Calculated properties

According to MACE-MPA-0 (machine-learned potential), In2GaAlSe6 in P-6m2, no. 187 has a lowest Γ-point phonon frequency excluding acoustic modes (imaginary reported as negative) of -82.01 cm-1. At the GGA-PBE level, PtCo2Al6 in P4/mmm (at 6 GPa) shows a DOS near EF (about ±0.2 eV) of 0.493 states/eV per atom. According to PET-OMat-S (machine-learned potential), Ir2PtNiSi4 in Amm2, no. 38 has a volume of 13.5 Å³ per atom. According to GGA-PBEsol, GeC in P63/mmc has a theoretical density of 6.720 g/cm³, a mean nearest-neighbor separation of 2.188 Å, a cell parameter a of 3.047 Å, a cell length c of 5.203 Å and a shortest Ge nearest-neighbor distance of 2.188 Å.